First-principles data

reaction CH2NCH* → CH2N* + CH* on Mo/Si-terminated tetragonal MoSi2(110)
functional: rev-vdW-DF2
remark: this method missed its lab check
activation barrier from the adsorbed reactant: 0.92 eV

the reaction Ru(cyclo[CCHCHCHCHCH])(chd)* → Ru(chd)* + cyclo[CCHCHCHCHCH]* on Ru(10-11), chd: 1,3-cyclohexadiene
functional: rev-vdW-DF2
remark: this method missed its lab check
activation barrier from the adsorbed reactant: 0.66 eV